DFT results

beta-Ga2O3 (C2/m), Fe on Ga's site next to interstitial Li, charge +1, spin 5/2, on the Ga site with 6 O at a mean 2.00 Å, about C1 symmetry, nucleus: Li with 4 O at 1.74 to 2.23 Å and 3 Ga at 2.31 to 2.60 Å, part of the defect, 3.68 Å from the atom with the most spin by HSE06 -> ⁷Li Fermi contact coupling A_iso 0.89 MHz, dipolar HFCC A_dip of ⁷Li (A∥ = A_iso + 2A_dip) 0.67 MHz, e²qQ/h for ⁷Li -0.42 MHz, EFG asymmetry parameter η 0.10, spin density integrated over the atom's Voronoi cell 0.006 electrons, p-projected spin magnetization within the atom's PAW sphere 0.001 electrons